MACE-MPA-0 (machine-learned potential) run on Mg3Zn3S2Se2Te2 (space group C2) finished: E_f = -0.91 eV/atom
DFT (PBEsol) run on TaIrSn (space group F4̄3m, No. 216) finished: E_f = -0.51 eV/atom
hybrid DFT (HSE06) run on MgLa₂TiO₆ (space group R3̄, No. 148) finished: E_f = -3.40 eV/atom
DFT (PBEsol) run on Hg₃Zn₃S₄Te₂ (space group Cm, No. 8) finished: E_f = -0.36 eV/atom
DFT (PBEsol) run on Mg₄CdZnO₆ (space group P2/m, No. 10) finished: E_f = -2.21 eV/atom
AM05 run on SrAgO₂ (space group P4/mmm, No. 123) (remark: doubtful: it includes the strain energy of another functional's geometry) finished: E_f = -1.58 eV/atom
mBEEF run on CaPtGeSi₂ (space group I4mm, No. 107) finished: E_f = -0.63 eV/atom
mBEEF run on BaAgSi₃ (space group I4mm, No. 107) finished: E_f = -0.15 eV/atom
DFT (PBEsol) run on Cd₂Zn₅S₄Se₃ (space group R3m, No. 160) finished: E_f = -0.68 eV/atom
DFT (r2SCAN) run on Sc₂MnRu₂Sn (space group P3̄m1, No. 164) finished: E_f = -0.49 eV/atom
SCAN+rVV10 run on Na₂ZnSiTe₄ (space group I4̄, No. 82) finished: E_f = -0.54 eV/atom
DFT (PBEsol) run on Mg₃Zn₂S₃Se₂ (space group R3m, No. 160) finished: E_f = -1.11 eV/atom
optB88-vdW run on Al₂SeSH₂ (space group P1, No. 1) finished: E_f = -0.67 eV/atom
PBEsol+D3(BJ) run on HgB2C8N8 (space group P-3m1) finished: E_f = 0.42 eV/atom
TM run on CaSb₂ZrO₆ (space group R3, No. 146) finished: E_f = -2.35 eV/atom
PET-OMAD-S (machine-learned potential) run on TaMo₂N₃ (space group Amm2, No. 38) finished: E_f = -0.82 eV/atom